Calculated properties

[transition-state theory on rev-vdW-DF2//r2SCAN+rVV10] α-cristobalite SiO₂(101) with 4.9 Q3 silanols (single Si-OH) per nm², reaction O-Mn(iPr-amd)* + H2S → O-Mn(SH)* + HiPr-amd (co-reactant's ligand exchange; following O-H* + Mn(iPr-amd)2 → O-Mn(iPr-amd)* + HiPr-amd; the grafted Mn is bonded to one O and one OH of the surface; iPr-amd = N,N'-diisopropylacetamidinato), slab model with a 1.63 nm² lateral cell (remark: r2SCAN+rVV10 missed its lab check on barriers; a barrierless path may exist; a lower path may exist; the products lie above the transition state): log10 of the rate constant of crossing the barrier in s⁻¹ (from the adsorbed state, 300 °C) = 10.6, log10 of the rate constant of crossing the barrier in s⁻¹ (from the adsorbed state, 400 °C) = 10.9
[r²SCAN] hafnium carbide (No. 225), Au_C, chemical potentials bounded by the elemental phases or spontaneous vacancy formation, competing compounds not considered (remark: not checked against measurements): solution energy (Hf-rich, Au from bulk Au) = 3.05 eV, solution energy (C-rich, Au from bulk Au) = 4.49 eV
[r2SCAN on HSE06 geometries] aluminum nitride, (Zr_Al–V_Al) defect complex, charge -1, spin 1/2, about C1 symmetry, nucleus: Zr with 5 N at 1.93 to 2.52 Å, part of the defect, 4.27 Å from the atom with the most spin: net spin on the atom (in its Voronoi cell) = 0.001 electrons
[r2SCAN ΔSCF on r2SCAN+rVV10 geometries] wurtzite (B4) ZnO with a bare (101̄0) surface, Cl atom (bonded to Mo) of intact adsorbed MoO2Cl2, θ = 0.75 nm⁻² (remark: its lab check passed, but had no case like this; partly dissociated, with a bond stretched by over 18%; at best metastable, as a reacted form is lower; less sure, as electrons probably drifted into a level that the hole pulls down): core-level Cl 2p3/2 binding energy (from the vacuum level of the adsorbate-free surface, calibrated to one measured line) = 204.24 eV
[HSE06 on r2SCAN geometries] amorphous In-Ga oxide (In:Ga = 2:1), O atom (bonded to 3 In and 1 Ga at 2.00 to 2.18 Å), defect-free, quenched sample 7 (remark: such values missed their lab check; a learned potential made the glass): quadrupole coupling C_Q of ¹⁷O = -1.17 MHz
[r2SCAN+rVV10] regular near-interface Si–Si bond in SiO₂/Si₀.₅Ge₀.₅(001) (Si₀.₅Ge₀.₅ pseudomorphic to Si), 1.6 Å into the Si0.5Ge0.5 from interface 1, total charge 0, reaction: Si-Si + HCl → Si-Cl + H-Si (remark: one path at one site in one model; more than one step, with one saddle converged; not checked against measurements): energy of the transition state relative to the neutral site alone and HCl in the gas = 1.54 eV
[a mean-field microkinetic model on optB88-vdW//rev-vdW-DF2 (worse than guessing on published processes)] thermal ALD of W on W(110) from W(C6H6)2, then O3, then H2, doses: 10 Pa for 2 s then 100 Pa for 10 s then 100 Pa for 10 s, with 5 s purges (remark: this model missed its lab check; the model has no sink for the precursor's carbon, so any that stays limits growth; saturation is unsure, as dense layers rebuild the surface): lowest temperature of the ALD window (scanned from 50 to 400 °C) = 325 °C
[HSE] monoclinic hafnia (No. 14), (S_O–S_O) defect complex, ground-state configuration in each charge state (remark: not checked against measurements): lowest principal value of the elastic dipole (positive if it expands the crystal) (charge 0) = -2.7 eV, middle principal value of the elastic dipole (positive if it expands the crystal) (charge 0) = 20.5 eV, highest principal value of the elastic dipole (positive if it expands the crystal) (charge 0) = 32.6 eV
[r2SCAN+rVV10] hydroxylated α-Al₂O₃(0001) surface with 15.3 bridging OH groups per nm², band of the Hf-O stretch of O bonded to two Al and Hf (mixed with the Al-O stretch of O bonded to two Al and Hf; one mode per cell) at the reacting site before the step O-H* + O-HfCl3* → (O)2HfCl2* + HCl (earlier: HfCl4 binds at O-H and loses Cl as HCl), computational cell 1.4 nm² in area (remark: not checked against measurements): infrared intensity (per cell, field normal to the surface) = 95 km/mol
[rev-vdW-DF2] the reaction CHCHCCH* → C2H2* + CHC* on Al-terminated NiAl(100) (remark: not checked against measurements): reaction energy (each species adsorbed separately) = 0.16 eV
[r2SCAN+rVV10] polar orthorhombic (Pca21) ZrO₂ with Mg on 6.25% of the cation sites and compensating vacancies on 3.12% of the O sites, (001) film biaxially strained by +2%, one Zr₃₀Mg₂O₆₂ SQS, P reversal in 32 f.u., lowest path found, path unconstrained: volume per cation site (at the transition state) = 34.76 Å³, calculated band gap (at the transition state) = 4.38 eV
[RPBE] single Ag adatom on the Mo(211) surface (remark: the same calculation in r2SCAN+rVV10 missed its lab check on metal adatoms): adsorption energy from the free atom (negative if bound) = -2.456 eV
[RPBE//r2SCAN+rVV10] ZrF₄ in the amorphous phase, reaction Zr* + 4 F* + 3 Zn(C2H5)2(g) → Zr vacancy + ZrF(C2H5)3(g) + 3 ZnF(C2H5)(g) at a top Zr atom (originally bonded to 6 F), periodic surface cell, 1.39 nm² in area (remark: r2SCAN+rVV10 missed its lab check on which materials etch; one site of one small amorphous model): overall reaction energy per atom removed = 5.17 eV
[CCSD(T)//ωB97X-D3(BJ)] fragmentation of an isolated WF₅(OH) molecule into WF₅⁻ and OH upon electron attachment (remark: not checked against measurements): thermochemical threshold energy at 0 K = 1.73 eV
[LDA on r2SCAN+rVV10 geometries] slab model of the orthorhombic Pca21 ZrO₂ (010) surface (free-standing, 6 cation layers), Ps ∥ c, clean 2×1 surface supercell, 2 Al_Zr and 1 V_O per 54 Å² cell, placed in the central layers (remark: not checked against measurements; the doped film is only metastable; includes a rearrangement of a face): solution energy (taking up corundum and giving off monoclinic ZrO2) = 0.864 eV per Al, magnitude of the change on doping in the vacuum-level step = 0.05 eV
[r²SCAN] hexagonal lanthana, (F_O–Si_La) defect complex, charge 0, at a 4-fold site of O, C1 but nearly Cs symmetry, atom: the defect's Si, with 3 O as neighbours: single-atom (Einstein) wavenumber (stiffest axis, with all other atoms held) = 476 cm-1, single-atom (Einstein) wavenumber (middle axis, with all other atoms held) = 459 cm-1, single-atom (Einstein) wavenumber (softest axis, with all other atoms held) = 367 cm-1
[r²SCAN] a-InGaZnO (In:Ga:Zn = 1:4:1), O atom (neighbours Ga at 1.86 Å (which has 4 O), Ga at 1.86 Å (4 O), Ga at 2.08 Å (5 O), Zn at 2.38 Å (4 O); 3.11 Å from the defect) at an O vacancy holding one H (charge -1; as H on metal; the missing O was bonded to 1 In, 1 Ga and 1 Zn; nearest metals Zn at 2.2 Å, Ga at 2.2 Å, In at 2.5 Å, Ga at 2.8 Å and Zn at 3.1 Å) (remark: such values missed their lab check; a learned potential made the glass; it may ionize in a larger cell; metals trap two of the electrons, and in HSE06 such forms are almost never as stable as charge +1): quadrupole coupling C_Q of ¹⁷O = -2.86 MHz, field-gradient asymmetry η = 0.70
[LAK on r2SCAN geometries] indium zinc oxide (amorphous, 5 In per 1 Zn), Zn atom (bonded to 4 O; 3.82 Å from the defect) at an O vacancy holding one H (charge -1; as H on metal; the missing O was bonded to 3 In; nearest metals In at 1.8 Å, In at 2.1 Å, In at 2.4 Å, In at 3.4 Å and In at 3.6 Å) (remark: such values missed their lab check; a learned potential made the glass; it may ionize in a larger cell; metals trap two of the electrons, and in HSE06 such forms are almost never as stable as charge +1): quadrupole coupling C_Q of ⁶⁷Zn = -19.8 MHz
[CCSD(T)//ωB97X-D3(BJ)] gas-phase dissociation SiCpCl3 → SiCpCl2 + Cl (remark: not checked against measurements): bond dissociation energy at 0 K = 4.77 eV
[LAK with a full core hole on r2SCAN geometries] amorphous In-Ga-Zn oxide (In:Ga:Zn = 10:1:1), O atom (neighbours In at 2.15 Å (which has 5 O), In at 2.17 Å (6 O), In at 2.20 Å (6 O), In at 2.24 Å (6 O)), defect-free, quenched sample 7, 1 eV broadening, energy scale calibrated to ZnO's measured peak (remark: such values missed their lab check; a learned potential made the glass): onset of the O K-edge absorption (where the cross-section reaches 0.25 Mb) = 531.47 eV, centroid of the O K-edge absorption (over 528 to 548 eV) = 538.31 eV, peak energy of the O K-edge absorption (1st of 3 peaks) = 533.3 eV, peak energy of the O K-edge absorption (2nd of 3 peaks) = 535.8 eV, peak energy of the O K-edge absorption (3rd of 3 peaks) = 538.2 eV
[HSE06 on r2SCAN geometries] disilicon dinitride oxide, N knock-on, sinoite structure, axes c < b < a, PKA bonded to 3 Si, 200-atom supercell, 0 K, recoil about 3° off the line of one of its bonds, towards that neighbour, 3° from the nearest bond direction, 167° from the c axis, impact parameter 0.1 Å to the Si atom 1.7 Å ahead, single trajectory at 74 eV PKA energy (remark: not checked against measurements): potential energy over the perfect crystal's (at the trajectory's highest frame) = 51.93 eV
[RPBE] SiO₂/Si(001), Si dangling bond (backed by three Si, a centre of the Pb family) near the interface, 0.9 Å into the Si from interface 1, total charge 0, reaction: Si• + H2 → Si-H + H (remark: one path at one site in one model; the released atom ends up bonded, not free; the same calculation in HSE06 missed its lab check): energy of the initial state relative to the neutral dangling bond alone and H2 in the gas = 0.41 eV, energy of the transition state relative to the neutral dangling bond alone and H2 in the gas = 0.79 eV
[LC-ωPBE-D3(BJ)/SMD//B3LYP-D4] aqueous oxidation of the Si-Si bond of SiF3-SiH2PH2 (a cluster model of phosphorus-doped silicon) by H2O2, stepwise oxidation mechanism, 3 additional explicit waters, etchant concentration 1 mol/L (remark: this method missed its lab check): Gibbs energy of the reactant complex relative to the separated reactants (25 °C) = 27.2 kJ/mol, Gibbs energy of the first transition state relative to the separated reactants (Si-O forms, 25 °C) = 39.2 kJ/mol, Gibbs energy of the first intermediate relative to the separated reactants (adduct, 25 °C) = 33.8 kJ/mol, Gibbs energy of the second intermediate relative to the separated reactants (adduct, 25 °C) = 34.3 kJ/mol, Gibbs energy of the third transition state relative to the separated reactants (Si-O forms, Si-Si breaks, O-O breaks and H transfer, 25 °C) = 74.6 kJ/mol, Gibbs energy of the product complex relative to the separated reactants (25 °C) = -517.1 kJ/mol
[PW6B95-D3(BJ)//ωB97X-D3(BJ)] gas-phase oxidative addition Ir(EtCp) + HBr → IrH(EtCp)Br (remark: the same calculation in ωB97M-V missed its lab check on transition metals' reaction enthalpies; strong spin-orbit coupling is left out): reaction enthalpy at 298 K = -368.0 kJ/mol